Formula; Symmetry; Case; Theory; Remark; Result
PdSe6I2; -; Se-site Bi (BiSe) (site 2 of 3) in a sheet, site fraction 1/24; rVV10; doubtful: a missing or small moment may come from starting with too little spin, or none; WF 5.1 eV
CuIn5; No. 140; (100) facet, t_film = 7.0 Å; r2SCAN; -; surface energy σ 0.5 J m⁻²
Ba2Au3Sn4Ge; No. 115; -; HISS; -; electronic DOS in a window of about ±0.4 eV centered on the Fermi energy 0.312 states/eV per atom
CaMnIrGe2; No. 119; -; LDA; -; net spin moment 0.5 Bohr magnetons per atom
SrZn2F6; No. 12; neutral Cu interstitial defect (Cu_{i}), 36 atoms per supercell, pure elements as reference; HSE06; doubtful: it includes the strain energy of another functional's geometry; E_form 4.0 eV
Au2Sn; I4/mmm; (100) surface, 13.0 Å film; PBEsol; -; electronic DOS in a window of about ±0.2 eV centered on the Fermi energy 0.288 states/eV per atom
ordered Cd0.2Hg0.8Se0.4Te0.6; No. 160; (11-20) facet, t_film = 6.8 Å; HSE06; -; calculated band gap E_g 1.5 eV
ordered W0.5Mo0.5S0.5Se1.5; No. 11; sheet, 2L; r²SCAN+D3(BJ); -; "mean NN distance 2.464 Å; vertical distance between the top and bottom atoms 9.785 Å; average interlayer distance d 6.443 Å"
Hg3SSe2; Cm; In substituting for Hg (next to 1 S and 3 Se), 1 in 18; MS-PBEl; doubtful: it includes the strain energy of another functional's geometry; substitutional energy -0.5 eV
SrCuMnSe3; Cmcm; -; HSE06; -; calculated band gap E_g 0.0 eV
Ba2TlNbO6; No. 148; Ba-site Sr (SrBa), site fraction 1/8; r2SCAN; -; "unit-cell edge length a 5.961 Å; cell length c 14.48 Å; average bond length at the dopant site (12 nearest neighbors) 2.947 Å; relative change in volume per atom -0.728 %"
Al3InSbTe3; No. 71; -; PET-MAD-S 1.6 (machine-learned potential); -; B_0 59 GPa
AcAt3; No. 176; -; r²SCAN+SOC; -; electron band mass 0.76 m₀
KSr2RuO5; No. 71; -; HISS; not the ground state; net spin moment 0.3 Bohr magnetons per atom
CaPd2SiP; No. 107; neutral vacancy on the Si sublattice (VSi), 25 atoms/cell; PBEsol; -; electronic DOS in a window of about ±0.4 eV centered on the Fermi energy 0.449 states/eV per atom
Sr2Cu2Zn; No. 71; (100) facet, t_film = 6.3 Å; HISS; -; electronic DOS in a window of about ±0.2 eV centered on the Fermi energy 0.519 states/eV per atom